First-principles data

Q: What does HSE06 at r2SCAN's lattice give for Al on Zn's site next to a vacancy of Zn in ZnTe (F-43m) (charge -1, Cs symmetry, local vibrational mode: the 2nd highest of 3)?
A: The harmonic vibrational frequency (64-site supercell, single k-point) is 298 cm⁻¹.

Q: What does one-shot HSE06 on r2SCAN+rVV10 orbitals and geometries give for a free-standing Hf0.5Zr0.5O2 slab (parent phase: polar orthorhombic Pca21, orientation: (111), cation layers: 6) (polar along c, Hf and Zr alternating plane by plane, 1×2 supercell, 2 OH⁻ added to the positive end and 2 H⁺ added to the negative end of the polarization, 2 Y replacing Hf and 1 missing O per 91 Å² cell, dopants placed in the middle layers) (remark: not checked against measurements)?
A: The dopant solution energy (bixbyite Y2O3 consumed, monoclinic HfO2 formed) is 0.609 eV per Y.

Task: estimate the r2SCAN+rVV10 result for the removal of one surface atom as WO2F2(g) on W(110) with 3.5 × 10¹⁴ F atoms/cm² adsorbed onto its 0.5 ML (2×1) phase of threefold-hollow O (surface area of 1.13 nm² per cell) (remark: not checked against measurements; an upper bound).
Answer: removal energy at the easiest site found, with any ligands taken from the surface 8.07 eV

Task: estimate the r2SCAN meta-GGA result for Zn impurity in the (111) Σ7 twist grain boundary of FCC Cu (one solute per 1.16 nm² of boundary area) (remark: not checked against measurements).
Answer: free-surface segregation energy, ΔE_seg^FS, relative to substitutional solute in bulk Cu, for the lowest-energy site on either fracture surface (negative = segregation favored) -0.25 eV

Q: What does DFT (PBEsol) give for a single Ir adatom at a B-type step on Ir(111) with Ni in every other edge site (remark: the same calculation in r2SCAN+rVV10 missed its lab check on barriers; the adatom is metastable, as it's lower once it enters or rearranges the surface; the added element's arrangement is assumed)?
A: The push-out barrier for step descent, from the upper edge is 0.554 eV and the Ehrlich–Schwoebel barrier for exchange (step-descent saddle energy minus terrace saddle energy) is -0.151 eV.

Q: What does r2SCAN+rVV10 give for a freestanding HfO2 membrane with (100) faces and 4 cation layers, derived from the centrosymmetric Pbcn polymorph (pristine surface, indexed using lattice parameters 4.9, 5.7 and 5.2 Å) (remark: not checked against measurements; it may have no barrier to the lower form; only metastable)?
A: The specific surface energy (mean of both faces) is 2.34 J/m2, the energy difference E − E_m (m: bulk monoclinic P21/c phase) is 1205.6 meV per cation, the relative energy (vs. this slab's lowest-energy structure found) is 54 meV per cation and the absolute difference in E_vac between the top and bottom surfaces is 0.00 eV.

Task: estimate the RPBE//r2SCAN+rVV10 result for the reaction N-H* + Ta(NMe2)5 → N-Ta(NMe2)4* + HNMe2 (first ligand exchange) on TiN(111) with a full monolayer of NH in the next-layer N positions (A = 0.93 nm² per surface cell) (remark: r2SCAN+rVV10 missed its lab check on barriers; crowded by its periodic images; includes a rearrangement after desorption; the path was followed in a higher electronic state).
Answer: E_a,overall incl. desorption (largest energy increase from any state to a later one) 4.45 eV

Q: What does r2SCAN meta-GGA give for an O atom (bonded to 1 In and 2 Ga at 1.82 to 2.11 Å) in amorphous ternary oxide containing indium and gallium in a mole ratio of 1 to 5 (undefected host, quenched structure no. 7) (remark: such values missed their lab check; a learned potential made the glass)?
A: The nuclear quadrupole coupling constant C_Q of ¹⁷O is 6.06 MHz and the η_Q is 0.19.